| Formula | System | Functional | Remark | Mean length of the stretching bonds [Å] |
|---|---|---|---|---|
| amorphous SiO2 with 4.1 F per nm² | band of the Si-F stretch of F bonded to Si (4 modes per cell), 1.5 nm² cell | rev-vdW-DF2 | one small patch, and a learned potential made the glass | 1.586 |